rev-vdW-DF2 predicts that the band of the Si-O stretch of OH bonded to Si (mixed with the bend of OH bonded to Si; motion of the slab's own bonds; the highest in wavenumber of 3 such; one mode per cell) at the reacting site after the step O-HfBr3* + H → O-HfBr2* + HBr (earlier: HfBr4 binds at O-H and loses Br as HBr) on low-cristobalite SiO2(101) (single-silanol coverage: 4.9 nm⁻²) (1.6 nm² cell) (remark: the product may have lower forms) has a mean bond length ⟨r⟩ of the stretching bonds of 1.633 Å.